Computed values

Compound & Symmetry & Theory & Remark & Highest-frequency Γ mode without LO–TO splitting [1/cm] \\
\hline
MgCu2SnTe4 & P-42m, No. 111 & DFT (r2SCAN) & without LO-TO splitting & 281 \\